Computed values

| formula | space group | case | theory | result | experimental value |
|---|---|---|---|---|---|
| TlLaS2 | R-3m | - | r2SCAN+rVV10 | volume per atom 28.9 Å3/atom | - |
| Sc4ZrAu5 | C2/m | (010) surface | r²SCAN | vacuum work function 3.71 eV | - |
| 3R-NbS2 | No. 160 | start: PBEsol | G0W0 from PBEsol | PBEsol+G0W0 quasiparticle lifetime of holes 2 eV below the Fermi level 3.0 fs; hole inelastic mean free path at 2 eV (G0W0 on top of PBEsol) 1.1 nm; electron inelastic mean free path at 5 eV (G0W0 on top of PBEsol) 0.4 nm | - |
| AuInSiTe4 | No. 5 | - | derived from AMSET without the carriers' screening of phonons (r2SCAN's bands fitted to HSE06's, with spin-orbit coupling), and from the phonons' Boltzmann equation (r2SCAN+rVV10) | peak n-type ZT at 900 K with the lattice thermal conductivity scaled from 300 K 1.37 | - |
| CsCuZrSe3 | No. 63 | - | PBEsol, harmonic | lowest Γ-point optical phonon frequency (PBEsol, negative if imaginary) 34 cm-1; GGA-PBEsol frequency of the top Gamma-point phonon excluding the LO shift 233 cm-1; minimum phonon wavenumber over wave vectors that double the unit cell (DFT-PBEsol, negative when imaginary) 19 cm-1; PBEsol minimum phonon frequency ω_min (negative if imaginary, otherwise set to 0) 0 cm-1; upper edge of the PBEsol phonon spectrum 245 cm-1; mean vibrational frequency calculated with the PBEsol functional 126 cm-1 | - |
| Gd2MgBe2Si2O10 | No. 14 | - | HSE | theoretical direct gap E_g^dir 6.74 eV; theoretical band gap in the presence of spin-orbit coupling 6.48 eV | - |
| PbCu2O2 | No. 15 | temperature: 300 | r2SCAN+U | c-axis lattice thermal conductivity at 300 K from the Boltzmann transport equation with r2SCAN+U 3.08 W/m-K | - |
| CaAuTiNbO6 | No. 146 | - | r²SCAN | bulk modulus B 144 GPa | - |
| Pd2Pt3Se5 | No. 215 | - | r²SCAN | crystal density 9.96 g/cm³; energy relative to competing phases 91 meV per atom; crystal binding energy relative to isolated atoms 4.09 eV/atom; electronic density of states at the Fermi level N(E_F) 0.60 per eV per atom | - |
| Tl2In2Ga2Te9 | No. 81 | - | r2SCAN+rVV10 | formation energy -0.35 eV/atom | - |
| (221)-oriented Sc3AlB surface | No. 221 | - | r²SCAN | surface energy per unit area 1.55 J m-2 | - |
| InBr3 | P6322 | temperature: 300 | Boltzmann equation in PET-MAD, on a structure that the potential relaxed and DFT didn't | average lattice thermal conductivity at 300 K from the Boltzmann transport equation with a machine-learned potential 0.66 W/m-K; MLIP-BTE lattice thermal conductivity κ_L in the best-conducting direction at 300 K 0.70 W/m-K; lattice contribution to the thermal conductivity at 300 K, minimized over direction (Boltzmann equation, ML interatomic potential) 0.64 W/m-K; anisotropy factor κ_lat(max)/κ_lat(min) at T = 300 K from the BTE with MLIP force constants 1.10; MLIP-BTE average κ_lat at 300 K with no isotope scattering 0.66 W/m-K; mean ratio of phonon linewidth to phonon frequency at 300 K from the Boltzmann equation with MLIP force constants 4.28 % | - |
| Rb6BaSnNb6O21 | No. 146 | - | r²SCAN | r2SCAN electronic dielectric constant 4.88 | - |
| CsCaInS3 | No. 63 | - | optB88-vdW | total magnetic moment per atom 0.00 μB/atom | - |
| Bi4Ti3O12 | I-43d | - | DD-RSH-CAM with spin-orbit coupling | theoretical E_gap 5.51 eV | Bi4Ti3O12 (phase not stated): band gap = 2.9 eV (photocatalyst sample) |
| WRe | No. 131 | - | r²SCAN | shear modulus 147 GPa; tensile modulus 386 GPa | - |
| SrAg6Al4Ge2O12 | No. 12 | compare: mixture | RPBE | GGA-RPBE atomic volume 13.26 Å3/atom; energy of formation E_f at the RPBE level -1.716 eV/atom | - |
| Gd2Mn2Ni5Cu3 | No. 160 | - | r²SCAN | formation energy -0.24 eV/atom | - |
| inverse perovskite La3InO | - | spin-orbit: if heavy | anisotropic Eliashberg theory in r2SCAN | r2SCAN superconducting critical temperature from the anisotropic Eliashberg equations with any spin–orbit coupling (SOC) correction applied 0.0 K | - |
| ScGaO3 | P63cm | - | r²SCAN | κ_ph,a (300 K, r2SCAN BTE) 12.78 W/m-K; BTE-calculated b-direction phonon thermal conductivity κ_ph at 300 K in r2SCAN 12.78 W/m-K; lattice thermal conductivity κ_L in the c direction at 300 K from the phonon BTE with the r2SCAN functional 13.27 W/m-K; Λ_50 at 300 K (phonon BTE, r2SCAN) 58.1 nm; isotopically pure average lattice thermal conductivity at 300 K (r2SCAN, BTE) 13.21 W/m-K; four-phonon contribution to the total scattering rate of heat-carrying phonons at 300 K (BTE, r2SCAN) 3.6 % | - |
| Mg5Al6O14 | No. 2 | - | r²SCAN | crystal density 3.59 g/cm³; energy relative to competing phases 35 meV per atom; crystal binding energy relative to isolated atoms 5.97 eV/atom | - |
| PbTi2GeO6 | R3 | - | r2SCAN, of the electrons alone, at long wavelengths | birefringence δ 0.227; refr. index 2.344 | - |
| Tl4PbBi3 | No. 140 | - | r²SCAN | theoretical E_gap 0.00 eV | - |
| PdPb2Bi2 | No. 129 | - | anisotropic Eliashberg theory in PBEsol, with spin-orbit coupling | T_c (anisotropic Eliashberg + SOC) 5.5 K | - |